Calculated properties

Formula & Space group & Theory & Enthalpy of formation [eV atom⁻¹] & measured \\
\hline
BaLaO₄Sc & P2₁ & r2SCAN & -3.52 & - \\
C₂CaNi & Cc & r2SCAN & -0.27 & - \\
RbLuF4 & P-6 & r2SCAN & -3.85 & - \\
Co₈O₉ & Cm & r²SCAN+U & -1.13 & - \\
CaAlNb2O6 & Imm2 & r2SCAN & -2.97 & - \\
AlCaZn & P6̄m2 & r2SCAN & -0.31 & - \\
Mn3FeSb4 & P-3m1 & r2SCAN & -0.14 & - \\
B₂Mn₃Y & P6/mmm & PBE & -0.30 & - \\
B₄Gd₃Tl & P6̄m2 & r2SCAN & -0.47 & - \\
GaO₆Tb₃ & Cmc2₁ & r2SCAN & -3.46 & - \\
Y3Cu7S8 & P3m1 & PBE & -0.95 & - \\
Cl₃Ti & R32 & PBE & -1.60 & Cl3Ti (α, BiI3 type, R-3): formation enthalpy -691 kJ/mol \\
CmHfTa3C5 & R3m & HSE06 & -0.67 & - \\
AsLi₃Se₃ & R3c & r2SCAN & -0.96 & - \\
Mn₂O₄Si & Pnma & HSE06 & -2.40 & formation enthalpy -1730.9 kJ/mol (orthorhombic, 298 K) \\
BCuIr & Fdd2 & r2SCAN & -0.21 & - \\